Simulation summary

Formula & Symmetry & Method & Calculated absorption onset relative to the band gap [eV] & Optical absorption edge at 10 μm⁻¹ (direct transitions only) [eV] & Direct optical absorption coefficient α at λ = 589 nm [per μm] & Ideal solar cell efficiency η (thickness L = 0.5 μm, direct absorption) [%] \\
\hline
monoclinic K2CeBr4Cl2 & C2/m, monoclinic & r2SCAN+rVV10 shifted to the HSE06 gap & 0.26 & 3.20 & 0.00 & 5.4 \\